Ga2AlAs2Sb (P3m1), (11-20) surface, 4.1 Å film / r2SCAN / electron affinity 3.6 eV
wurtzite BP (P63mc), (11-20) surface, 7.9 Å film / PBE+D3(BJ) / electron affinity 4.6 eV
AlBN2, thin film exposing the (11-20) face, around 7 angstroms thick, outermost nitrogen swapped out for phosphorus / PBE / electron affinity 3.6 eV
rock-salt PbSe (Fm-3m), (001) surface, 18.3 Å film / PBEsol / electron affinity 3.8 eV; vs lab value: PbSe (Fm-3m): electron affinity = 4.2 eV
galena (PbS) (Fm-3m), (110) surface, 8.5 Å film / PBE / electron affinity 3.3 eV; vs lab value: PbS (Fm-3m): electron affinity = 4.6 eV (300 K)
zinc blende gallium antimonide(110) surface (#216), 8.8-Å-thick slab / LDA / electron affinity 4.3 eV; vs lab value: electron affinity = 4.06 eV (single crystal, (110) face, photoelectric threshold minus gap)
w-aluminum nitride(10-10) surface, 13.5-Å-thick slab / PBEsol / electron affinity 3.0 eV; vs lab value: AlN (wurtzite, P63mc): electron affinity = 1.9 eV (298 K)
AlGaPBr, sheet / rev-vdW-DF2 / electron affinity 5.1 eV
lanthanum yttrium oxide(11-20) surface (#156), 7.6-Å-thick slab / LDA / electron affinity 1.6 eV
AlIn5N6(10-10) surface (#157), 15.6-Å-thick slab / HSE06@PBE / electron affinity 4.7 eV
K3GaP2 (C2/c), (110) surface, 7.3 Å film / optB88-vdW / electron affinity 2.6 eV
cubic cerium(IV) oxide(111) surface, 6.3-Å-thick slab / RPBE / electron affinity 4.4 eV; vs lab value: CeO2 (Fm-3m): electron affinity = 4 eV (from conduction band minimum versus vacuum)
baddeleyite-type NbNO(001) surface, 7.7-Å-thick slab / PBE / electron affinity 4.9 eV
Pt4SeS7, neutral antisite Se on the S sublattice (Se_S) (site 3 of 3) in a sheet, supercell of 36 atoms / HSE06 (remark: doubtful) / electron affinity 4.4 eV
WHfO4(100) surface (#2), 5.0-Å-thick slab / PBE / electron affinity 3.1 eV
monoclinic germanium arsenide, two-dimensional (2D) nanosheet, 1-layer / HSE06@PBE / electron affinity 3.4 eV